Simulation summary

## SnGe3Te4 [C2/m], -1.6% uniaxial strain along [001]
DFT-PBEsol results
distance from germanium to the furthest atom in its first coordination sphere: 2.985 Å
average strain perpendicular to the loading direction: 0.444 %

## ordered PdSi0.25Ge0.75 [Pm], at 20 GPa
DFT-r2SCAN results
distance from germanium to the furthest atom in its first coordination sphere: 2.743 Å
volume strain εV: -10.12 %

## MnP-type PdGe [Pnma], -0.5% uniaxial strain along [100]
DFT-PBE results
distance from germanium to the furthest atom in its first coordination sphere: 2.979 Å
average strain perpendicular to the loading direction: 0.219 %

## GeSiO4 [C2221]
DFT-PBEsol results
distance from germanium to the furthest atom in its first coordination sphere: 1.761 Å